Calculated properties

- TaW3 (space group Pmm2): SevenNet-0 (machine-learned potential) bulk modulus 294 GPa
- As2Ba2OZn2 (space group I4/mmm): MACE-MPA-0 (machine-learned potential) bulk modulus 33 GPa
- BrHTeZr (space group R3m): rVV10 bulk modulus 39 GPa
- Cl2HRb3 (space group P-3m1): GGA-PBEsol bulk modulus 14 GPa
- AlCu2Ti (space group P4mm): MACE-MPA-0 (machine-learned potential) bulk modulus 127 GPa
- CdCsNaS2 (space group P3m1): PET-MAD-S 1.6 (machine-learned potential) bulk modulus 30 GPa
- CGaLaO (space group R-3m): GGA-PBEsol bulk modulus 133 GPa
- Al2GaIn2P5 (space group I-4m2): r²SCAN bulk modulus 80 GPa
- Cu2GaInSe2Te2 (space group P1): PET-OMAD-S (machine-learned potential) bulk modulus 56 GPa
- BaSr2Au3O6 (space group C2/m): GGA-PBEsol bulk modulus 58 GPa
- BeGeHgS4 (space group I-4): GGA-PBEsol bulk modulus 50 GPa
- RuTaTiW (space group F-43m): PET-OMAD-S (machine-learned potential) bulk modulus 227 GPa
- Ti3Ge2Si4 (space group C222): GGA-PBEsol bulk modulus 145 GPa
- CoCu4Mg2Pt (space group I4/mmm): SevenNet-l3i5 (machine-learned potential) (remark: not the ground state) bulk modulus 137 GPa
- RuTi2V2 (space group R-3m): GGA-PBEsol bulk modulus 180 GPa
- AuSbSr2 (space group Fm-3m): DFT-LDA bulk modulus 49 GPa